When B substituting for N (next to 2 Hf and 4 Y) in Y4HfN5 (space group I4/m) (1 in 15) is calculated with hybrid DFT (HSE06), the substitution energy is 3.83 eV.

We ran SCAN+rVV10 on Si_Sb (next to 2 Sb and 4 Sn) in orthorhombic SnSb3 (space group Pmm2) (1 out of 24) (remark: doubtful: it includes the strain energy of another functional's geometry) and found that its substitution energy is 1.60 eV.

We ran DFT (PBEsol) on Zn substituting for Ni in BaNi2Al9 (space group P6/mmm) (1 in 4) and found that its substitution energy is 2.75 eV.

When Cs_K in orthorhombic K2Te3 (space group Pnma) (1 out of 24) is calculated with DFT (r2SCAN), the substitution energy is -0.01 eV.

We ran MS0 on As_Se (site 1 of 3) in trigonal ZrSn4S7Se3 (space group P3m1) (1 out of 9) (remark: doubtful: it includes the strain energy of another functional's geometry) and found that its substitution energy is 1.74 eV.

When Cl_S (next to 3 Hf) in trigonal HfSn2S2Se4 (space group P3m1) (1 out of 8) is calculated with HSE06+D3(BJ) (remark: doubtful: it includes the strain energy of another functional's geometry), the substitution energy is 0.34 eV.

We ran PET-OMat-S (machine-learned potential) on Si_Sb (next to 3 Ag) in hexagonal Ba2AgAuSb2 (space group P-6m2) (1 out of 8) and found that its substitution energy is 1.49 eV.

We ran r2SCAN+rVV10 on V substituting for Cr in HfNbCr4 (space group F-43m) (1 in 16) and found that its substitution energy is -0.44 eV.